Computed values

crystal & symmetry & theory & remark & ΔH$_{mix}$ relative to BeSiP$_2$ (Pmn21) and BeSiAs$_2$ (Pmn21) [meV atom⁻¹] \\
\hline
Be$_2$Si$_2$AsP$_3$ & Pm & LDA & doubtful: it includes the strain energy of another functional's geometry & 4.789 \\